Calculated properties

A Ga atom (neighbours O at 1.84, 1.86, 1.88 and 1.88 Å; nearest metal Zn at 2.95 Å) in amorphous Ga-Zn oxide (Ga:Zn = 1:5) (defect-free, quenched sample 4) was studied in DFT (r2SCAN) (remark: not checked against measurements; a learned potential made the glass), where its initial-state Ga 1s core-level binding energy shift relative to the Ga average in the defect-free film equals 0.19 eV.
Within DFT (r2SCAN), a Ga atom (neighbours O at 1.81, 1.87 and 1.89 Å; H at 1.61 Å; nearest metal Zn at 3.01 Å; 1.61 Å from the defect) at an O vacancy holding one H (charge +1; as H on metal; the missing O was bonded to 2 In, 1 Ga and 1 Zn; nearest metals Ga at 2.1 Å, In at 2.2 Å, Zn at 2.3 Å, In at 2.9 Å and Ga at 3.5 Å) in amorphous In-Ga-Zn oxide (In:Ga:Zn = 2:3:1) (remark: not checked against measurements; a learned potential made the glass; without the cell's charged background, about 0.2 eV higher per unit of positive charge; with the core hole its sign may differ) is found to have an initial-state Ga 1s core-level binding energy shift relative to the Ga average in the defect-free film of -0.44 eV and an initial-state contribution to the Ga 1s binding energy shift, referenced to the same atom with no defect present of 0.07 eV.
Within DFT (r2SCAN), a Ga atom (bonded to 5 O; 2.58 Å from the defect) at interstitial H (charge +1; as a hydroxyl; nearest metals Zn at 2.2 Å, In at 2.4 Å, In at 2.6 Å, Ga at 2.6 Å and In at 2.9 Å) in amorphous indium gallium zinc oxide with an atomic ratio of In:Ga:Zn = 3:1:1 (remark: not checked against measurements; a learned potential made the glass; without the cell's charged background, about 0.2 eV higher per unit of positive charge; with the core hole its sign may differ) is found to have an initial-state Ga 1s core-level binding energy shift relative to the Ga average in the defect-free film of 0.04 eV and an initial-state contribution to the Ga 1s binding energy shift, referenced to the same atom with no defect present of 0.21 eV.
A Ga atom (bonded to 4 O; 2.74 Å from the defect) at interstitial H (charge -1; as H on metal; nearest metals Zn at 1.7 Å, Ga at 1.8 Å, Zn at 2.6 Å, Ga at 2.7 Å and Zn at 2.7 Å) in a-Ga-Zn-O (cation ratio Ga:Zn = 1:1) was studied in DFT (r2SCAN) (remark: not checked against measurements; a learned potential made the glass; usually not the lowest form at this charge; without the cell's charged background, about 0.2 eV higher per unit of positive charge; with the core hole its sign may differ), where its initial-state Ga 1s core-level binding energy shift relative to the Ga average in the defect-free film equals 0.59 eV and its initial-state contribution to the Ga 1s binding energy shift, referenced to the same atom with no defect present equals -0.04 eV.
Within DFT (r2SCAN), a Ga atom (neighbours O at 1.89, 1.91, 1.92, 1.99 and 2.10 Å; nearest metal Zn at 2.73 Å; 3.94 Å from the defect) at an O vacancy (charge +2; the missing O was bonded to 2 Ga and 1 Zn; nearest metals Ga at 1.9 Å, Ga at 2.0 Å, Zn at 2.0 Å, Zn at 3.2 Å and Ga at 3.3 Å) in a-Ga-Zn-O (cation ratio Ga:Zn = 2:1) (remark: not checked against measurements; a learned potential made the glass; includes a lasting rearrangement of the glass; without the cell's charged background, about 0.2 eV higher per unit of positive charge; with the core hole its sign may differ) is found to have an initial-state Ga 1s core-level binding energy shift relative to the Ga average in the defect-free film of 0.24 eV and an initial-state contribution to the Ga 1s binding energy shift, referenced to the same atom with no defect present of 0.34 eV.
A Ga atom (neighbours O at 1.85, 1.87, 1.87 and 1.90 Å; nearest metal Ga at 3.09 Å; 2.34 Å from the defect) at an O vacancy (charge +2; the missing O was bonded to 1 In and 2 Ga; nearest metals Ga at 2.0 Å, Ga at 2.3 Å, In at 2.5 Å, Ga at 2.9 Å and Ga at 3.1 Å) in amorphous In-Ga oxide (In:Ga = 1:2) was studied in DFT (r2SCAN) (remark: not checked against measurements; a learned potential made the glass; without the cell's charged background, about 0.2 eV higher per unit of positive charge; with the core hole its sign may differ), where its initial-state Ga 1s core-level binding energy shift relative to the Ga average in the defect-free film equals 0.58 eV and its initial-state contribution to the Ga 1s binding energy shift, referenced to the same atom with no defect present equals 0.65 eV.
Within DFT (r2SCAN), a Ga atom (neighbours O at 1.83, 1.90 and 1.92 Å; H at 1.59 Å; nearest metal In at 3.18 Å; 1.59 Å from the defect) at an O vacancy holding two H (charge +2; as one H on metal and a hydroxyl; the missing O was bonded to 1 In and 2 Ga; nearest metals Ga at 2.0 Å, Ga at 2.1 Å, In at 2.4 Å, In at 3.0 Å and Ga at 3.7 Å) in a-In-Ga-O (cation ratio In:Ga = 2:1) (remark: not checked against measurements; a learned potential made the glass; without the cell's charged background, about 0.2 eV higher per unit of positive charge; with the core hole its sign may differ) is found to have an initial-state Ga 1s core-level binding energy shift relative to the Ga average in the defect-free film of 0.41 eV and an initial-state contribution to the Ga 1s binding energy shift, referenced to the same atom with no defect present of 0.23 eV.
A Ga atom (bonded to 5 O; 3.27 Å from the defect) at interstitial H (charge -1; as H on metal; nearest metals Ga at 1.5 Å, Ga at 2.4 Å, Ga at 3.1 Å, Ga at 3.2 Å and Ga at 3.3 Å) in amorphous Ga₂O₃ (a-Ga₂O₃) was studied in DFT (r2SCAN) (remark: not checked against measurements; a learned potential made the glass; usually not the lowest form at this charge; without the cell's charged background, about 0.2 eV higher per unit of positive charge; with the core hole its sign may differ), where its initial-state Ga 1s core-level binding energy shift relative to the Ga average in the defect-free film equals -0.14 eV and its initial-state contribution to the Ga 1s binding energy shift, referenced to the same atom with no defect present equals -0.24 eV.
Within DFT (r2SCAN), a Ga atom (bonded to 4 O; 3.09 Å from the defect) at an O vacancy holding two H (charge 0; as two H on metals; the missing O was bonded to 1 In, 1 Ga and 1 Zn; nearest metals Ga at 1.8 Å, Zn at 1.9 Å, In at 2.2 Å, Ga at 3.2 Å and Ga at 3.5 Å) in amorphous indium gallium zinc oxide with an atomic ratio of In:Ga:Zn = 3:2:1 (remark: not checked against measurements; a learned potential made the glass; with the core hole its sign may differ) is found to have an initial-state Ga 1s core-level binding energy shift relative to the Ga average in the defect-free film of 0.24 eV and an initial-state contribution to the Ga 1s binding energy shift, referenced to the same atom with no defect present of 0.07 eV.
Within DFT (r2SCAN), a Ga atom (bonded to 5 O; 3.87 Å from the defect) at an O vacancy with one H 4.1 Å away (charge -1; as H on metal; the missing O was bonded to 3 In and 1 Ga; the metals nearest to the vacant site are In at 1.6 Å, In at 1.7 Å, In at 2.5 Å, In at 3.3 Å and In at 3.4 Å) in amorphous In-Ga-Zn oxide (In:Ga:Zn = 4:1:1) (remark: not checked against measurements; a learned potential made the glass; it may ionize in a larger cell; metals trap two of the electrons, and in HSE06 such forms are almost never as stable as charge +1; without the cell's charged background, about 0.2 eV higher per unit of positive charge; with the core hole its sign may differ) is found to have an initial-state Ga 1s core-level binding energy shift relative to the Ga average in the defect-free film of -0.28 eV and an initial-state contribution to the Ga 1s binding energy shift, referenced to the same atom with no defect present of -0.20 eV.
A Ga atom (neighbours O at 1.84, 1.97, 1.99 and 2.19 Å; H at 1.56 Å; nearest metal Ga at 3.07 Å; 1.56 Å from the defect) at an O vacancy with one H 2.9 Å away (charge -1; as H on metal; the missing O was bonded to 2 Ga and 1 Zn; the metals nearest to the vacant site are In at 2.1 Å, In at 2.1 Å, Zn at 2.2 Å, Zn at 3.3 Å and Ga at 3.4 Å) in amorphous indium gallium zinc oxide with an atomic ratio of In:Ga:Zn = 2:1:2 was studied in DFT (r2SCAN) (remark: not checked against measurements; a learned potential made the glass; it may ionize in a larger cell; metals trap two of the electrons, and in HSE06 such forms are almost never as stable as charge +1; includes a lasting rearrangement of the glass; without the cell's charged background, about 0.2 eV higher per unit of positive charge; with the core hole its sign may differ), where its initial-state Ga 1s core-level binding energy shift relative to the Ga average in the defect-free film equals 0.21 eV and its initial-state contribution to the Ga 1s binding energy shift, referenced to the same atom with no defect present equals 0.11 eV.
A Ga atom (bonded to 4 O; 3.99 Å from the defect) at an O vacancy (charge 0; the missing O was bonded to 1 In, 1 Ga and 1 Zn; nearest metals Ga at 1.5 Å, In at 1.6 Å, Zn at 2.2 Å, Ga at 3.3 Å and Ga at 3.6 Å) in amorphous indium gallium zinc oxide with an atomic ratio of In:Ga:Zn = 1:4:1 was studied in DFT (r2SCAN) (remark: not checked against measurements; a learned potential made the glass; with the core hole its sign may differ), where its initial-state Ga 1s core-level binding energy shift relative to the Ga average in the defect-free film equals 0.07 eV and its initial-state contribution to the Ga 1s binding energy shift, referenced to the same atom with no defect present equals 0.03 eV.